Computed values

Calculations on a Ga atom (bonded to 4 O at 1.82 to 1.87 Å) (the higher in coupling of 2 such) in InGaZnO4 (amorphous, low density, 5.24 g/cm³) (pristine, quenched model 6) with DFT-r2SCAN (remark: such values missed their lab check; a learned potential made the glass) yield a quadrupole coupling C_Q of ⁷¹Ga of 15.8 MHz and a field-gradient asymmetry η of 0.40.
Calculations on a Ga atom (bonded to 4 O; 3.17 Å from the defect) at interstitial H (charge -1; as H on metal; nearest metals Ga at 1.8 Å, In at 2.0 Å, Zn at 2.5 Å, In at 3.1 Å and Ga at 3.2 Å) in amorphous oxide with a metal composition of In:Ga:Zn = 2:1:1 with LAK on r²SCAN geometries (remark: such values missed their lab check; a learned potential made the glass; usually not the lowest form at this charge) yield a quadrupole coupling C_Q of ⁷¹Ga of 19.7 MHz.
Calculations on a Ga atom (bonded to 4 O; 2.73 Å from the defect) at an O vacancy holding one H (charge +1; as H on metal; the missing O was bonded to 3 In and 1 Ga; nearest metals In at 1.9 Å, In at 2.2 Å, In at 2.6 Å, Ga at 2.7 Å and In at 3.8 Å) in amorphous oxide with a metal composition of In:Ga:Zn = 3:2:1 with HSE06 on r²SCAN geometries (remark: such values missed their lab check; a learned potential made the glass; the sign means little, as η is near 1) yield a quadrupole coupling C_Q of ⁷¹Ga of -26.1 MHz.
Calculations on a Ga atom (neighbours O at 1.82, 1.83, 1.88 and 1.96 Å; nearest metal Ga at 3.16 Å; 2.49 Å from the defect) at interstitial H (charge +1; as a hydroxyl; nearest metals Ga at 2.5 Å, Ga at 2.7 Å, Ga at 2.8 Å, Ga at 2.8 Å and Ga at 2.8 Å) in Ga2O3 in the amorphous phase with HSE06 on r²SCAN geometries (remark: such values missed their lab check; a learned potential made the glass) yield a quadrupole coupling C_Q of ⁷¹Ga of 24.2 MHz and a field-gradient asymmetry η of 0.84.